formula; symmetry; case; expt.; functional; remark; result
Hf5Se9Te; P3m1; Sb substituting for Se (site 1 of 9), 1 in 27; -; rVV10; -; substitution energy E_sub 2.54 eV
ZnRhScMg (110) surface; F4̄3m; 4.5 Å film; -; DFT (PBEsol); -; near-Fermi-level density of states (DOS, window half-width ≈ 0.2 eV) 1.013 states/eV per atom
NbNaO₃ (phase Q); -; -; optical gap = 3.52 eV (orthorhombic, powder, diffuse reflectance Tauc plot); DD-r2SCANH; -; "calculated maximum gap around the Fermi energy 4.326 eV; calculated gap between the highest occupied and lowest unoccupied levels 4.326 eV"
Ni₅Co₆Ir; Cmmm; -; -; r2SCAN+rVV10; -; "near-Fermi-level density of states (DOS, window half-width ≈ 0.4 eV) 0.859 states/eV per atom; spin polarization ratio near the Fermi energy -63.13 %; largest on-site spin moment 2.022 μB"
permingeatite (Cu₃SbSe₄); -; -; -; MS-B86bl; -; near-Fermi-level density of states (DOS, window half-width ≈ 0.4 eV) 0.342 states/eV per atom
Mo₃W₂Ta₃ (010) surface; Immm; 6.7 Å film; -; r2SCAN+SOC; -; work function 4.76 eV
TlInCdGeSe4; I222; -; -; r2SCAN+rVV10; -; E_f -0.47 eV/atom
RuHf₂Si₂; P4/mbm; -; -; TM; doubtful: it includes the strain energy of another functional's geometry; E_f -1.00 eV/atom
Mg2SeI2; R-3m; -; -; r2SCAN+D3(BJ); -; electron effective mass m* 0.44 m_0
perovskite GaYO₃ (100) surface; Pnma; 5.5 Å film; -; r2SCAN+D3(BJ)-ATM; -; calculated band-gap energy 3.26 eV
AlPtSr₂ (112̄0) surface; R3m; 10.8 Å film; -; optB88-vdW; doubtful: it includes the strain energy of another functional's geometry; surface energy per unit area 0.70 J/m²
In₄Pd₅Hf (110) surface; P4/mmm; 9.4 Å film; -; HSE06 hybrid DFT; -; work function 4.39 eV
ordered Ga₁.₅Al₀.₅NSb; P1; neutral vacant N site (site 2 of 4), 32-atom cell; -; r2SCAN+D3(BJ)-ATM; -; near-Fermi-level density of states (DOS, window half-width ≈ 0.4 eV) 0.190 states/eV per atom
AlCu₂Ni (100) surface; I4̄m2; 3.6 Å film; -; WC; doubtful: it includes the strain energy of another functional's geometry; surface energy per unit area 1.90 J/m²
Zr₄GeP₂; P2₁/m; -; -; r2SCAN+rVV10; -; near-Fermi-level density of states (DOS, window half-width ≈ 0.4 eV) 0.445 states/eV per atom
NiBa₂O₄; I4/mmm; -; -; DFT (PBEsol); -; E_f -1.95 eV/atom
HfVS2Se2; Cm; -; -; DFT-LDA; -; net spin moment 0.17 μB per atom
CdHg3As8; C222; -; -; PET-OMat-S (machine-learned potential); -; "max. Γ phonon freq. (computed cell) 239.9 cm-1; formation energy referenced to the I4122 phases of CdAs₂ and HgAs₂ 2.300 meV atom⁻¹"
Ta4CuGa; I422; -; -; DFT (PBEsol); -; near-Fermi-level density of states (DOS, window half-width ≈ 0.4 eV) 0.709 states/eV per atom
ordered Mg₀.₅Cd₀.₅S₀.₂₅Te₀.₇₅ (010) surface; Cm; 4.4 Å film; -; HISS; -; valence band maximum below the vacuum level 6.63 eV
Ti3Ru; Immm; (010) surface, 4.4 Å film; -; r2SCAN meta-GGA; -; surface energy per unit area 2.14 J/m²
PtVS₂Se₂; C2/m; nanosheet, 1 layer; -; r2SCAN+D3(BJ); -; net spin moment 0.18 μB per atom
NiZnYGe₂; I4̄m2; Zr dopant on an Y site, 1 in 5; -; BEEF-vdW; -; near-Fermi-level density of states (DOS, window half-width ≈ 0.4 eV) 0.261 states/eV per atom
AlBaGeF (101) surface; P4/nmm; 11.6 Å film; -; HSE06 hybrid DFT; -; calculated band-gap energy 0.21 eV